the reaction MoCl4* → MoCl3* + Cl* on Mo(110) precovered with 10.7 H per nm², 1.12 nm² cell; harmonic transition-state theory on optB88-vdW//rev-vdW-DF2 (remark: the same calculation in rev-vdW-DF2 missed its lab check on clean surfaces' barriers; may be too fast, as any rise to the separated fragments isn't counted); log10 of the reactive sticking coefficient at 300 °C, neglecting site blocking by the layer 0.0
loss of one H atom from adsorbed CH₃CH₂OH to the Rh(111) surface, leaving CH₃CHOH* and H*, at a chlorine precoverage of 6.0 atoms per nm², slab cell with a surface area of 1.01 nm²; harmonic transition-state theory on r2SCAN+rVV10//rev-vdW-DF2 (remark: the same calculation in rev-vdW-DF2 missed its lab check on clean surfaces' barriers; any barrier to entering the layer is left out; the slab's lower magnetic state isn't used); log10 of the reactive sticking coefficient at 300 °C, neglecting site blocking by the layer -1.8
splitting of surface-bound CH₃CH₂OH into surface-bound CH₃CH₂O and H on the ruthenium (0001) surface already carrying 1.9 cyclopentadienyl ligands per square nanometer, slab cell with a surface area of 1.59 nm²; harmonic transition-state theory on r2SCAN+rVV10//rev-vdW-DF2 (remark: the same calculation in rev-vdW-DF2 missed its lab check on clean surfaces' barriers; any barrier to entering the layer is left out); log10 of the reactive sticking coefficient at 300 °C, neglecting site blocking by the layer -0.2
reaction Cu(dmap)2* → Cu(CH3N(CH3)CH2CH(CH2)O)(dmap)* + H* on Al-terminated θ-CuAl2(001) precovered with 1.6 dmap per nm², 1.83 nm² cell, dmap: 1-dimethylamino-2-propoxide; harmonic transition-state theory on RPBE//rev-vdW-DF2 (remark: the surface itself rearranges; the layer rearranges into a higher form than its reference, and a lower one may exist; a lower path, on which other bonds change too, may exist; may be too fast, as any rise to the separated fragments isn't counted); log10 of the reactive sticking coefficient at 300 °C, neglecting site blocking by the layer -26.6
loss of one O atom from adsorbed HCHO to the Ir(111) surface, leaving CH₂* and O*, at a fluorine precoverage of 13.6 atoms per nm², slab cell with a surface area of 1.03 nm²; harmonic transition-state theory on rev-vdW-DF2 (remark: this method missed its lab check on clean surfaces' barriers; the barrier may be too high, as the path starts above the reactants' lowest state; any barrier to entering the layer is left out); log10 of the reactive sticking coefficient at 300 °C, neglecting site blocking by the layer -3.0
bond scission in Si₂H₆* yielding SiH₃SiH₂* + H* on hexagonal MoSi₂(101̄1) terminated by Si atoms; harmonic transition-state theory on RPBE//rev-vdW-DF2 (remark: the saddle is mainly another motion than the bond's breaking); common logarithm of the reaction probability per molecule striking the surface from the gas at 300 °C -8.3
TiI₄(ads) → TiI₃(ads) + I(ads) on TiSi₂(111) (C54 phase, Si termination, Ti precoverage 17.6 nm⁻²), slab cell with a surface area of 1.36 nm²; harmonic transition-state theory on optB88-vdW//rev-vdW-DF2 (remark: the same calculation in rev-vdW-DF2 missed its lab check on clean surfaces' barriers; may be too fast, as any rise to the separated fragments isn't counted); common logarithm of the reaction probability per molecule striking the surface from the gas at 300 °C 0.0